compound, case, method, remark, result
gas-phase reaction SiH3N(CH3)2 + HCl → SiH2ClN(CH3)2 + H2, -, ωB97M-V//ωB97X-D3(BJ), -, enthalpy of reaction at 298 K -102.1 kJ/mol; Gibbs free energy of reaction at 100 °C and 1 bar -90.6 kJ/mol; Gibbs free energy of reaction at 200 °C and 1 bar -87.4 kJ/mol; Gibbs free energy of reaction at 300 °C and 1 bar -84.4 kJ/mol; Gibbs free energy of reaction at 400 °C and 1 bar -81.5 kJ/mol
wurtzite AlN co-doped with Mg (8.33% of cation sites) and Ti (8.33% of cation sites), "(0001) film, +3% biaxial strain, one Al40Mg4Ti4N48 SQS, single-domain", r2SCAN, the same calculation in r2SCAN+rVV10 missed its lab check, "d33,f along the film normal 11.74 pm/V"